| Formula | Symmetry | Case | Method | Volume [Å³ per atom] |
|---|---|---|---|---|
| tetragonal Pb4SnS3Se2 | I4/mmm, No. 139 | (110) biaxial strain, ε = +2.4% | PBEsol | 27.6 |
| tetragonal Pb4GeSTe4 | I4mm, No. 107 | - | PBEsol | 30.9 |